{"compound": "dissociative electron attachment to gas-phase GaOCl yielding O⁻ and GaCl", "method": "PBE0-D3(BJ)//ωB97X-D3(BJ)", "remark": "not checked against measurements", "thermochemical reaction threshold ΔE(0 K) [eV]": 1.57}
{"compound": "Ir⁻ + C₂H₄ channel in DEA to Ir(C₂H₄) in the gas phase", "method": "B2GP-PLYP-D3(BJ)//ωB97X-D3(BJ)", "remark": "not checked against measurements", "thermochemical reaction threshold ΔE(0 K) [eV]": 0.66}
{"compound": "gas-phase dissociative ionization e⁻ + MoCl2(PMe3)2 → MoCl2(PMe3) + PMe3⁺ + 2 e⁻", "method": "B2GP-PLYP-D3(BJ)//ωB97X-D3(BJ)", "remark": "not checked against measurements; a ground state's spin is unsure", "thermochemical reaction threshold ΔE(0 K) [eV]": 9.31}
{"compound": "HCNH⁻ formation from gas-phase CH₂=NH by electron attachment with loss of a neutral hydrogen atom", "system": "parent molecule: methanimine", "method": "ωB97M-V//ωB97X-D3(BJ)", "remark": "not checked against measurements", "thermochemical reaction threshold ΔE(0 K) [eV]": 3.63}
{"compound": "the gas-phase dissociative ionization e⁻ + Sb2 → Sb⁺ + Sb + 2 e⁻", "system": "parent molecule: diantimony", "method": "ωB97M-V//ωB97X-D3(BJ)", "remark": "not checked against measurements; an atom's spin-orbit lowering may be too small", "thermochemical reaction threshold ΔE(0 K) [eV]": 11.10}
{"compound": "gas-phase dissociative ionization e⁻ + InH(OEt) → In(OEt)⁺ + H + 2 e⁻", "method": "ωB97M-V//ωB97X-D3(BJ)", "remark": "not checked against measurements", "thermochemical reaction threshold ΔE(0 K) [eV]": 9.09}
{"compound": "gas-phase dissociative electron attachment e⁻ + GeH2(iPr) → GeH2 + iPr⁻", "method": "r²SCAN-D4//ωB97X-D3(BJ)", "remark": "not checked against measurements", "thermochemical reaction threshold ΔE(0 K) [eV]": 2.28}
{"compound": "gas-phase ion-pair formation e⁻ + Ni(C2Me2)(CO)2 → Ni(CO)2⁻ + MeC≡CMe⁺ + e⁻", "system": "C2Me2: 2-butyne", "method": "PBE0-D3(BJ)//ωB97X-D3(BJ)", "remark": "not checked against measurements; the double hybrid and the other functionals disagree", "thermochemical reaction threshold ΔE(0 K) [eV]": 10.05}